RPBE//rev-vdW-DF2 run on adsorbed Al(CH3)2ClI → adsorbed Al(CH3)2I + adsorbed Cl on θ-CuAl2(101) with Al/Cu termination finished: activation energy from the adsorbed reactant = 0.36 eV
G0W0@ωB97X-D3(BJ)//ωB97X-D3(BJ) run on gaseous c-C4F8, name: octafluorocyclobutane (remark: not checked against measurements) finished: negative of the energy of occupied level 8 relative to vacuum, counted from the highest, degenerate levels grouped = 20.3 eV, negative of the energy of occupied level 9 relative to vacuum, counted from the highest, degenerate levels grouped = 21.2 eV, negative of the energy of occupied level 10 relative to vacuum, counted from the highest, degenerate levels grouped = 21.3 eV, negative of the energy of occupied level 11 relative to vacuum, counted from the highest, degenerate levels grouped = 21.8 eV, negative of the energy of occupied level 12 relative to vacuum, counted from the highest, degenerate levels grouped = 22.4 eV, negative of the energy of occupied level 13 relative to vacuum, counted from the highest, degenerate levels grouped = 24.3 eV
HSE06-D3(BJ)//r2SCAN+rVV10 run on amorphous SiO2 (4.1 F nm⁻²), etch step (*O)SiF3 + Cl(g) → *O• + SiClF3(g) (Cl• breaking the last Si-O back bond, from the Si side; once the site has reacted with 2 HF), initial bond lengths at one Si site: Si–F 1.56, 1.57, 1.57 Å, Si–O 1.60 Å, cell area 1.45 nm² (remark: this method missed its lab check on barriers; one patch of a glass that a learned potential made; one site of one small amorphous model; semilocal DFT tends to lower or remove radicals' barriers; the surface is metastable, as it has a lower form) finished: forward activation barrier starting from the adsorbed reactant = 1.54 eV, reverse activation energy from the adsorbed products = 0.35 eV, overall activation barrier including product desorption (maximum energy increase from any state to a subsequent one) = 1.72 eV
r2SCAN+rVV10 run on unsupported (100) thin film of I41/amd anatase TiO2 with a thickness of 8 metal-atom layers, 2×1 slab, coverage of 4 NH3 per 72 Å² on each face (remark: the same calculation in HSE06 missed its lab check; sensitive to the arrangement of H; the k-mesh can miss a band edge) finished: bulk-referenced ionization potential (average of the two surfaces) = 4.87 eV
r²SCAN run on Si dangling bond (backed by two Si and one Ge) with B in place of the Si near the interface of HfO2/SiO2 on Si0.75Ge0.25(001) strained to Si, 0.5 Å into the Si0.75Ge0.25 from interface 1, its upper (001) face against SiO2 (remark: one site in one model; not checked against measurements) finished: passivation reaction energy (negative if exothermic) exchanging atoms with α-rhombohedral B and Si (Fermi level at mid-gap of Si0.75Ge0.25) = 0.75 eV
PBEsol on r2SCAN+rVV10 geometries run on free-standing (011) slab of polar orthorhombic (Pca21) Hf0.5Zr0.5O2 with 8 cation layers, polar axis [001], Hf planes alternating with Zr planes, NH-for-O substitution at a coverage of 3 per 37 Å² on each surface (remark: not checked against measurements; includes the effect of the field from its faces' net charge; the bare film is only metastable; it may have no barrier to the lower form; only metastable) finished: E_sub per O replaced by NH (referenced to the clean slab, NH3 consumed, H2O formed, negative if favored) = 0.901 eV
harmonic transition-state theory on rev-vdW-DF2 run on reaction CHCHC(C)CHCH* → CHCHCCHCH* + C* on Si-terminated HfSi(210) (axes b < c < a) (remark: this method missed its lab check on barriers; the surface itself rearranges) finished: 200 °C forward rate constant, log10(k/s⁻¹) = 4.9, 300 °C forward rate constant, log10(k/s⁻¹) = 6.3, 400 °C forward rate constant, log10(k/s⁻¹) = 7.4, log10 of the reverse reaction rate per site in s⁻¹ at unit coverages and 300 °C = 6.8
HSE run on alpha-alumina, N–Hf complex (N_O–Hf_Al), energetically preferred configuration in each charge state (remark: not checked against measurements) finished: V_rel (q = -1, EF = VBM) = 14.5 Å3, ΔV_rel (q = -1, EF = EC) = 6.3 Å3
RPBE//rev-vdW-DF2 run on decomposition of surface-bound SiH2I2 to surface-bound SiHI2 and H on Si-terminated CoSi2(111) bearing an EtCp precoverage of 3.4 per nm², 1.49 nm² of surface per periodic cell (remark: the layer has a lower arrangement that the search missed; the barrier may be too low, as DFT didn't follow the whole path; the reactant is unbound in this method, so this means little) finished: activation energy from the adsorbed reactant = 2.29 eV
LAK on r2SCAN geometries run on a-InGaO (In:Ga = 1:1), O atom (neighbours Ga at 1.84 Å (which has 4 O), Ga at 1.84 Å (4 O), In at 2.16 Å (6 O); 3.86 Å from the defect) at an O vacancy (charge 0; the missing O was bonded to 1 In and 2 Ga; nearest metals Ga at 1.4 Å, In at 1.9 Å, Ga at 2.2 Å, In at 3.6 Å and Ga at 3.7 Å) (remark: such values missed their lab check; a learned potential made the glass; the sign means little, as η is near 1) finished: C_Q (e²qQ/h) of ¹⁷O = 4.21 MHz, EFG asymmetry parameter η = 0.93
r2SCAN on HSE06 geometries run on bixbyite indium oxide, Se-for-O substitution (Se_O), charge +1, spin 1/2, about C1 symmetry, nucleus: In with 6 O at 2.11 to 2.27 Å, 4.48 Å from the atom with the most spin (remark: this charge is never the stable one) finished: e²Qq/h of ¹¹⁵In = 131 MHz, Voronoi spin population of the atom = 0.005 electrons
LC-ωPBE-D3(BJ)/SMD//B3LYP-D4 with no outer waters run on aqueous conversion of [Ce(C2H6O7P2)(H2O)7]²⁺ (tricapped trigonal prismatic, singlet, ligand bound by 2 phosphoryl O, protonated at alcohol O and phosphoryl O ×2) to [Ce(C2H6O7P2)(H2O)6]²⁺ (square antiprismatic, singlet, ligand bound by 2 phosphoryl O, protonated at alcohol O and phosphoryl O ×2), balanced by liquid water; ligand, in any protonation state: 1-hydroxyethane-1,1-diphosphonate (remark: not checked against measurements) finished: standard Gibbs energy change (ΔG°, 25 °C) = -19.3 kJ mol⁻¹
RPBE//rev-vdW-DF2 run on the reaction HCOOH* → COOH* + H* on Ru(10-15) precovered with 5.9 C2H5 per nm², 1.35 nm² cell (remark: the layer has a lower arrangement that the search missed; the search may have missed a lower arrangement of the layer; any barrier to entering the layer is left out) finished: transition-state energy relative to the gas-phase reactant = 1.84 eV
PBE0-D3(BJ)/SMD//B3LYP-D4 with no outer waters run on aqueous conversion of [Ta(C6H4O2)2(OH)2]⁻ (distorted octahedral, singlet, ligand bound by 4 phenolic O) to [Ta(C6H4O2)(C6H5O2)(OH)3]⁻ (octahedral, singlet, ligand bound by 3 phenolic O, protonated at phenolic O), balanced by liquid water; ligand, in any protonation state: catecholate (remark: not checked against measurements) finished: standard Gibbs energy change (ΔG°, 25 °C) = 26.6 kJ mol⁻¹
r²SCAN run on amorphous 5:1:3 indium-gallium-zinc oxide, In atom (with a share of the trapped electrons; neighbours O at 2.16, 2.33, 2.41 and 2.51 Å; nearest metal In at 2.86 Å; 2.0 Å from the defect) at an O vacancy holding one H (charge -1; as H on metal; the missing O was bonded to 3 In and 1 Zn; nearest metals In at 2.0 Å, In at 2.0 Å, Zn at 2.3 Å, In at 2.5 Å and In at 3.7 Å) (remark: a learned potential made the glass; it may ionize in a larger cell; metals trap two of the electrons, and in HSE06 such forms are almost never as stable as charge +1) finished: change in s-orbital occupation in the atomic sphere relative to the same atom in the defect-free structure = 0.23
LAK on r2SCAN geometries run on amorphous InGaZnO4 quenched at 270 K/ps, Ga atom (bonded to 4 O and 1 H; to 4 O without the defect; 1.85 Å from the defect) at an O vacancy with one H 2.7 Å away (charge -1; as H on metal; the missing O was bonded to 1 In, 1 Ga and 1 Zn; the metals nearest to the vacant site are In at 1.3 Å, Ga at 1.6 Å, Zn at 2.7 Å, In at 3.1 Å and Ga at 3.4 Å) (remark: such values missed their lab check; a learned potential made the glass; metals trap two of the electrons, and in HSE06 such forms are almost never as stable as charge +1) finished: ⁷¹Ga quadrupole coupling C_Q (eQV_zz/h) = 16.3 MHz
r²SCAN run on amorphous In-Ga-Zn oxide (In:Ga:Zn = 10:1:1), O atom (bonded to 3 In and 1 Zn; 2.87 Å from the defect) at interstitial H (charge -1; as H on metal; nearest metals In at 1.8 Å, Zn at 2.7 Å, In at 2.9 Å, In at 3.3 Å and Ga at 3.3 Å) (remark: such values missed their lab check; a learned potential made the glass; the structure isn't a minimum in HSE06; usually not the lowest form at this charge) finished: C_Q (e²qQ/h) of ¹⁷O = 1.73 MHz, EFG asymmetry parameter η = 0.77
r2SCAN ΔSCF run on hexagonal lanthanum oxide [P-3m1], vacancy–Y complex (V_O–Y_La), charge 0, on the O site with 6 La at 2.73 Å, atom: O with 5 La at 2.68 to 2.75 Å and 1 Y at 2.80 Å, 2.8 Å from the defect (remark: such values missed their lab check) finished: O 1s binding energy shift with respect to the corresponding site in the pristine bulk = -0.06 eV, O 1s core-level binding energy shift relative to the average over O sites in the perfect crystal = -0.32 eV, initial-state contribution to the O 1s core-level shift relative to the same site in the perfect crystal = -0.02 eV, final-state contribution to the O 1s core-level shift relative to the same site in the perfect crystal = -0.04 eV
r2SCAN+rVV10 run on polar orthorhombic Hf0.5Zr0.5O2 (space group Pca2_1) with 3.12% of the cations replaced by Al and 3.12% by P, fully relaxed, single Hf15Zr15AlPO64 SQS finished: density (ρ) = 7.922 g/cm^3, effective polar-mode frequency = 298 cm-1
HISS run on substitutional N on an O site with added H near the amorphous SiO2/amorphous InGaZnO4 interface, at a depth of 6.3 Å in amorphous InGaZnO4 from interface 2 (remark: one site in one model; not checked against measurements) finished: binding energy of H relative to a free H atom (positive if bound), charge state 0 before and after binding = 4.32 eV, energy required to remove the H atom to a free atom, with the Fermi level at the CBM of amorphous InGaZnO4 = 3.50 eV
HSE run on ZrO2 (orthorhombic, Pca21, polar) with 3.12% of the anions replaced by Se, σ = 0, Zr32O62Se2 supercell (remark: not checked against measurements) finished: tr(ε∞)/3 = 4.98
rev-vdW-DF2//r2SCAN+rVV10 run on clean GaAs(110), reaction SiH3(NiPr2) → SiH3* + NiPr2* (dissociative adsorption), cell cross-section 1.35 nm² parallel to the surface (remark: r2SCAN+rVV10 missed its lab check on barriers; a higher saddle may lie on the way) finished: surface reaction barrier from the adsorbed reactant, E_act = 1.44 eV, transition-state energy relative to the separated reactants = 0.73 eV, reverse activation energy = 0.94 eV, effective energy barrier (largest climb from any state to any later state on the path) = 1.44 eV
harmonic transition-state theory on rev-vdW-DF2 run on reaction Mo((CH3)3CN)2(N(CH3)2)2* → Mo((CH3)3CN)2(N(CH3)2)* + N(CH3)2* on Si-terminated tetragonal MoSi2(112) precovered with 4.8 Cl per nm², 1.65 nm² of surface per periodic cell (remark: this method missed its lab check on clean surfaces' barriers; the surface itself rearranges; the layer rearranges into a higher form than its reference, and a lower one may exist; any barrier to entering the layer is left out; may be too fast, as any rise to the separated fragments isn't counted) finished: log10 of the reactive uptake coefficient at 300 °C, excluding site blocking by the layer = -8.6
HSE run on β-Ga2O3 [C2/m], C on O's site next to Ge on Ga's site, in its lowest form at each charge (remark: its two charges lie on unlike sites or axes; not checked against measurements) finished: transition level ε(0/-1) measured from the VBM = 3.40 eV, shift per unit pressure of the (0/-1) defect level measured from the valence band edge, ET − EV = 27 meV/GPa, pressure coefficient of the (0/-1) transition level relative to the conduction band, as depth below the CBM = 19 meV/GPa